First-principles data

We ran r²SCAN on orthorhombic Co₂TaTiSi₂ [Amm2, No. 38] ((010) plane strained biaxially by -2.4%) and found that its volume is 12.8 A^3/atom.
When tetragonal MnCrCaP₂ [I-4m2, No. 119] is calculated with MACE-MPA-0 (machine-learned potential) (remark: doubtful: it relaxed to a cell whose proportions differ from the given one's by over 8%), the volume is 15.8 A^3/atom.
We ran SOGGA on orthorhombic TiW₂Ta [Imm2, No. 44] and found that its volume is 16.1 A^3/atom.
We ran PET-MAD-S 1.6 (machine-learned potential) on Sn2CGe [P63mc] and found that its volume is 21.9 A^3/atom.
We ran PET-OMat-S (machine-learned potential) on tetragonal ZrHfGe₂O₈ [I-4m2, No. 119] ((100) plane strained biaxially by -1.5%) and found that its volume is 11.7 A^3/atom.
When monoclinic Au₂Br₃Cl [Pm, No. 6] is calculated with HSE06+D3(BJ), the volume is 27.1 A^3/atom.
We ran r2SCAN+D3(BJ) on orthorhombic In₂Al₂PAsSb₂ [Fmm2, No. 42] ([100] axis strained uniaxially by -2%) and found that its volume is 27.3 A^3/atom.
When tetragonal Ru₃Zr₂Hf [P4/mmm, No. 123] is calculated with SevenNet-l3i5 (machine-learned potential), the volume is 17.5 A^3/atom.
When trigonal Hf₂S [P-3m1, No. 164] is calculated with r2SCAN-L, the volume is 19.3 A^3/atom.
When tetragonal ZnIr₂Y₃ [P4/mmm, No. 123] is calculated with LDA, the volume is 19.6 A^3/atom.
We ran PBEsol on tetragonal MoHf₂ [I4/mmm, No. 139] and found that its volume is 19.1 A^3/atom.
When hexagonal PdPt₄La [P-6m2, No. 187] is calculated with PBEsol, the volume is 18.2 A^3/atom.
We ran PBEsol on L21 GaIr₂Mn and found that its volume is 13.6 A^3/atom.
We ran SevenNet-0 (machine-learned potential) on tetragonal IrCr₇ [I4/mmm, No. 139] and found that its volume is 12.1 A^3/atom.
We ran MS0 on Rb2ThCl4IBr [Cm] and found that its volume is 37.0 A^3/atom.
We ran r²SCAN on tetragonal Bi₂MgO₆ [P4₂/mnm, No. 136] ([001] axis strained uniaxially by +2%) and found that its volume is 12.8 A^3/atom.
When triclinic In₂Cd₃ZnP₂N₈ [P1, No. 1] is calculated with PBEsol, the volume is 12.8 A^3/atom.
When monoclinic CuCrTe₄ [P2/m, No. 10] ((100) plane strained biaxially by +1.5%) is calculated with HSE06, the volume is 27.6 A^3/atom.
When tetragonal PbZnCuAgTe₄ [I-4, No. 82] is calculated with PBEsol, the volume is 30.3 A^3/atom.
We ran r2SCAN+SOC on VCuAl [P4/nmm] and found that its volume is 13.2 A^3/atom.
We ran HSE06+D3(BJ) on ZrTi2Te6 [P-31m] and found that its volume is 25.7 A^3/atom.
When tetragonal IrPdGeSi [P4mm, No. 99] is calculated with LDA, the volume is 14.4 A^3/atom.
We ran AM05 on orthorhombic NiIr₂ [Immm, No. 71] and found that its volume is 12.8 A^3/atom.
We ran PBEsol on monoclinic Pb₃S₂BrCl [Cm, No. 8] and found that its volume is 31.4 A^3/atom.